tetragonal Bi2CaLiI [P4/nmm, #129] / r²SCAN+rVV10 / hyperbolic bandwidth 1.22 eV / C*ab 18 / L* value 81 / colour coordinate a* 1 / CIELAB yellow-blue coordinate b* 18 / lowest principal plasma energy 0.42 eV
cubic Au5Sr [F-43m, #216] / r2SCAN / hyperbolic bandwidth 0.00 eV / C*ab 5 / L* value 79 / colour coordinate a* 5 / CIELAB yellow-blue coordinate b* 0.00 / lowest principal plasma energy 4.33 eV
ScCrC2 [P63/mmc] / r2SCAN / hyperbolic bandwidth 0.00 eV / C*ab 10 / L* value 71 / colour coordinate a* 10 / CIELAB yellow-blue coordinate b* 4 / lowest principal plasma energy 2.77 eV
tetragonal IrCaN [P42/mmc, #131] / r²SCAN+rVV10 / hyperbolic bandwidth 0.21 eV / C*ab 22 / L* value 72 / colour coordinate a* 18 / CIELAB yellow-blue coordinate b* -12 / lowest principal plasma energy 2.49 eV
Pd6Tl2B [Fm-3m] / r2SCAN / hyperbolic bandwidth 0.00 eV / C*ab 10 / L* value 83 / colour coordinate a* 2 / CIELAB yellow-blue coordinate b* 10 / lowest principal plasma energy 4.13 eV
Co2Si-type dinickel germanide / r2SCAN / hyperbolic bandwidth 0.00 eV / C*ab 7 / L* value 77 / colour coordinate a* -2 / CIELAB yellow-blue coordinate b* 7 / lowest principal plasma energy 4.01 eV
tetragonal AcLiSb2Se [I4/mmm, #139] / r²SCAN+rVV10 / hyperbolic bandwidth 1.66 eV / C*ab 15 / L* value 80 / colour coordinate a* -5 / CIELAB yellow-blue coordinate b* 14 / lowest principal plasma energy 1.21 eV
orthorhombic copper germanium telluride [Imm2, #44] / r2SCAN / hyperbolic bandwidth 0.00 eV / C*ab 4 / L* value 64 / colour coordinate a* -3 / CIELAB yellow-blue coordinate b* -2 / lowest principal plasma energy 1.21 eV
4Hb-tantalum disulfide / r2SCAN / hyperbolic bandwidth 0.34 eV / C*ab 7 / L* value 56 / colour coordinate a* 2 / CIELAB yellow-blue coordinate b* 7 / lowest principal plasma energy 1.11 eV
hexagonal Bi3Pt2 [P63/mmc, #194] / r²SCAN+rVV10 / hyperbolic bandwidth 0.00 eV / C*ab 8 / L* value 82 / colour coordinate a* 4 / CIELAB yellow-blue coordinate b* 7 / lowest principal plasma energy 5.56 eV
cubic Bi2TlNa [Fm-3m, #225] / r²SCAN+rVV10 / hyperbolic bandwidth 0.00 eV / C*ab 24 / L* value 88 / colour coordinate a* -5 / CIELAB yellow-blue coordinate b* 24 / lowest principal plasma energy 6.03 eV
PbAcTe [I4/mmm] / r2SCAN / hyperbolic bandwidth 1.01 eV / C*ab 9 / L* value 62 / colour coordinate a* 9 / CIELAB yellow-blue coordinate b* 0.00 / lowest principal plasma energy 1.00 eV
LuSi [Cmcm] / r2SCAN / hyperbolic bandwidth 0.52 eV / C*ab 4 / L* value 71 / colour coordinate a* -1 / CIELAB yellow-blue coordinate b* -4 / lowest principal plasma energy 2.46 eV
Ac2NiPo6 [Amm2] / r²SCAN+rVV10 / hyperbolic bandwidth 1.69 eV / C*ab 15 / L* value 71 / colour coordinate a* 14 / CIELAB yellow-blue coordinate b* 4 / lowest principal plasma energy 0.55 eV
Na3Hg5Sb [P63/mcm] / r2SCAN / hyperbolic bandwidth 0.00 eV / C*ab 7 / L* value 85 / colour coordinate a* 0.00 / CIELAB yellow-blue coordinate b* 7 / lowest principal plasma energy 2.29 eV
orthorhombic Tl2PdSr [Cmcm, #63] / r²SCAN+rVV10 / hyperbolic bandwidth 0.00 eV / C*ab 4 / L* value 80 / colour coordinate a* -2 / CIELAB yellow-blue coordinate b* 4 / lowest principal plasma energy 4.18 eV
orthorhombic PdHfSi [Pnma, #62] / r2SCAN / hyperbolic bandwidth 0.00 eV / C*ab 7 / L* value 78 / colour coordinate a* 3 / CIELAB yellow-blue coordinate b* 6 / planar-surface αs 46 %
tetragonal In2Sr4N [I41/amd, #141] / r²SCAN+rVV10 / hyperbolic bandwidth 0.11 eV / C*ab 5 / L* value 74 / colour coordinate a* 5 / CIELAB yellow-blue coordinate b* -2 / lowest principal plasma energy 1.14 eV
half-Heusler yttrium platinum bismuthide / r2SCAN / hyperbolic bandwidth 0.00 eV / C*ab 3 / L* value 76 / colour coordinate a* 0.00 / CIELAB yellow-blue coordinate b* -3 / planar-surface αs 54 %
orthorhombic Ti4MgN5 [Immm, #71] / r2SCAN / hyperbolic bandwidth 0.00 eV / C*ab 30 / L* value 58 / colour coordinate a* 26 / CIELAB yellow-blue coordinate b* 14 / lowest principal plasma energy 3.36 eV
orthorhombic SnInCdY [Pmmm, #47] / r2SCAN / hyperbolic bandwidth 0.00 eV / C*ab 2 / L* value 85 / colour coordinate a* 2 / CIELAB yellow-blue coordinate b* 1 / lowest principal plasma energy 5.92 eV
YAl2Ge2 [P-3m1] / r2SCAN / hyperbolic bandwidth 0.51 eV / C*ab 2 / L* value 72 / colour coordinate a* -1 / CIELAB yellow-blue coordinate b* -2 / lowest principal plasma energy 1.83 eV
orthorhombic ZnCuSr [Pnma, #62] / r2SCAN / hyperbolic bandwidth 0.00 eV / C*ab 5 / L* value 85 / colour coordinate a* -5 / CIELAB yellow-blue coordinate b* 2 / lowest principal plasma energy 3.00 eV
cubic In2PdLi [Fm-3m, #225] / r2SCAN / hyperbolic bandwidth 0.00 eV / C*ab 8 / L* value 81 / colour coordinate a* 0.00 / CIELAB yellow-blue coordinate b* -8 / lowest principal plasma energy 7.05 eV